Calculated properties

Within DD-r2SCAN + one-dimensional multiphonon theory with HSE06 coupling, O-site N (N_{O}) in anatase TiO2 (I4_1/amd, tetragonal) (N↑ − N↓ equivalent to 2 μB at q = +3 and 1 μB at q = +2, higher-lying local minimum at q = +3) (remark: one charge is never the lowest (negative U); one vibration describes it poorly; other routes probably dominate; depends on where the coupling is taken; such values missed their lab check badly, and real capture can be far faster) is found to have a direct nonradiative multiphonon electron capture cross section at T = 300 K, initial charge state +3 of 3.3e-18 cm².
Within HSE06 + one-dimensional multiphonon theory, C on Ge's site next to N on Ge's site in diamond-cubic Ge (Fd-3m) (net spin 1 μB at charge 0 and 0 μB at charge -1) (remark: from an extrapolated curve; other routes probably dominate; such values missed their lab check badly, and real capture can be far faster) is found to have a direct multiphonon hole capture cross-section at 300 K, charge state -1 of 5.7e-15 cm², a direct multiphonon hole capture cross-section at 150 K, charge state -1 of 1.9e-15 cm², a direct multiphonon hole capture cross-section at 450 K, charge state -1 of 9.9e-15 cm², a hole capture coefficient C_p at 300 K by direct multiphonon capture, initial charge state -1 of 1.1e-07 cm³/s and a local Arrhenius activation energy of the cross-section for capturing a hole at charge -1, near 300 K of 0.04 eV.
A pair made of Ga-site Cd and Ga-site Ca (Cd_{Ga}–Ca_{Ga}) in wurtzite GaN (spin magnetic moments of 1 and 0 μB in charge states +1 and 0, respectively) was studied in DD-r2SCAN + one-dimensional multiphonon theory with HSE06 coupling (remark: the spin is unsure; may be a broken-symmetry spin state; from an extrapolated curve; near or past the s-wave limit, so it only shows fast capture; such values missed their lab check badly, and real capture can be far faster), where its direct multiphonon hole capture cross-section at 300 K, charge state 0 equals 7.5e-14 cm².
A pair made of a H interstitial defect and N on a lattice site (H_{i}–N_{C}) in diamond (C) (spin magnetic moments of 1 and 0 μB in charge states +1 and 0, respectively) was studied in r2SCAN + one-dimensional multiphonon theory with HSE06 coupling (remark: such values missed their lab check badly, and real capture can be far faster), where its direct multiphonon hole capture cross-section at 300 K, charge state 0 equals 1.5e-15 cm².
Within HSE06 + one-dimensional multiphonon theory, Sn-site Ca (Ca_{Sn}) in rutile SnO2 (P4_2/mnm, tetragonal) (spin magnetic moments of 1 and 0 μB in charge states -1 and -2, respectively) (remark: the carrier changes its orbital on the way; other routes probably dominate; such values missed their lab check badly, and real capture can be far faster) is found to have a direct nonradiative multiphonon electron capture cross section at T = 300 K, initial charge state -1 of 8.7e-22 cm², a direct nonradiative multiphonon electron capture cross section at T = 150 K, initial charge state -1 of 2.1e-22 cm², a direct nonradiative multiphonon electron capture cross section at T = 450 K, initial charge state -1 of 1.6e-21 cm², a C_n (300 K, direct multiphonon capture, defect charge q = -1 before capture) of 2.1e-14 cm³/s and an apparent activation energy for thermally activated electron capture, from σ_n(T) near 300 K, capture at charge -1 of 0.05 eV.
Al-site Pt (Pt_{Al}) in alpha-Al2O3 (spin magnetic moments of 1 and 0 μB in charge states +2 and +1, respectively) was studied in HISS + one-dimensional multiphonon theory with HSE06 coupling (remark: such values missed their lab check badly, and real capture can be far faster), where its direct multiphonon hole capture cross-section at 300 K, charge state +1 equals 4.4e-19 cm².
Within r2SCAN + one-dimensional multiphonon theory with HSE06 coupling, a pair made of a C interstitial defect and Au on a lattice site (C_{i}–Au_{Si}) in Si-I (spin magnetic moments of 1 and 0 μB in charge states 0 and -1, respectively) (remark: the spin is unsure; the same atoms are lower as another defect; may be a broken-symmetry spin state; from an extrapolated curve; other routes probably dominate; such values missed their lab check badly, and real capture can be far faster) is found to have a direct nonradiative multiphonon electron capture cross section at T = 300 K, initial charge state 0 of 4.7e-20 cm².
Within HSE06 + one-dimensional multiphonon theory, Zr-site Y (Y_{Zr}) in ZrSiO4 (I4_1/amd, tetragonal) (spin magnetic moments of 2 and 1 μB in charge states +1 and 0, respectively) (remark: from an extrapolated curve; such values missed their lab check badly, and real capture can be far faster) is found to have a direct multiphonon hole capture cross-section at 300 K, charge state 0 of 8.8e-17 cm², a direct multiphonon hole capture cross-section at 150 K, charge state 0 of 2.9e-18 cm², a direct multiphonon hole capture cross-section at 450 K, charge state 0 of 4.3e-16 cm², a hole capture coefficient C_p at 300 K by direct multiphonon capture, initial charge state 0 of 5.3e-10 cm³/s and a local Arrhenius activation energy of the cross-section for capturing a hole at charge 0, near 300 K of 0.11 eV.
A pair made of an O self-interstitial and an O self-interstitial (O_{i}–O_{i}) in InGaZnO4 (P2/m, monoclinic) (ordered cation arrangement, net magnetization 1 μB (q = +1), 0 μB (q = 0)) was studied in DD-r2SCAN + one-dimensional multiphonon theory with HSE06 coupling (remark: one charge is never the lowest (negative U); the pair isn't bound at some charges; one vibration describes it poorly; the carrier changes its orbital on the way; from an extrapolated curve; such values missed their lab check badly, and real capture can be far faster), where its direct multiphonon hole capture cross-section at 300 K, charge state 0 equals 4.7e-15 cm².
Si-site Ag (Ag_{Si}) in beta-SiC (spin magnetic moments of 2 and 1 μB in charge states -1 and -2, respectively) was studied in HISS + one-dimensional multiphonon theory with HSE06 coupling (remark: the spin is unsure; from an extrapolated curve; such values missed their lab check badly, and real capture can be far faster), where its direct nonradiative multiphonon electron capture cross section at T = 300 K, initial charge state -1 equals 5.3e-17 cm².
A pair made of an As monovacancy and As-site Se (V_{As}–Se_{As}) in zinc-blende GaAs (spin magnetic moments of 1 and 0 μB in charge states +1 and 0, respectively) was studied in r2SCAN + one-dimensional multiphonon theory with HSE06 coupling (remark: one charge is never the lowest (negative U); one vibration describes it poorly; such values missed their lab check badly, and real capture can be far faster), where its direct multiphonon hole capture cross-section at 300 K, charge state 0 equals 6.7e-16 cm².
Zn-site Fe (Fe_{Zn}) in zinc-blende ZnSe (F-43m, cubic) (spin magnetic moments of 5 and 4 μB in charge states +1 and 0, respectively) was studied in HSE06 + one-dimensional multiphonon theory (remark: such values missed their lab check badly, and real capture can be far faster), where its direct multiphonon hole capture cross-section at 300 K, charge state 0 equals 1.2e-15 cm², its direct multiphonon hole capture cross-section at 150 K, charge state 0 equals 1.9e-15 cm², its direct multiphonon hole capture cross-section at 450 K, charge state 0 equals 8.2e-16 cm², its hole capture coefficient C_p at 300 K by direct multiphonon capture, initial charge state 0 equals 1.4e-08 cm³/s and its local Arrhenius activation energy of the cross-section for capturing a hole at charge 0, near 300 K equals -0.02 eV.